Computed values

compound & space group & method & remark & energy of mixing ΔE_mix (reference states: CaZrS₃ and CaHfS₃, both in space group Pnma) [meV/atom] \\
\hline
Ca₄Hf₃ZrS₁₂ (calcium hafnium zirconium sulfide) & Pm, no. 6 & r2SCAN & doubtful: it includes the strain energy of another functional's geometry & 0.089 \\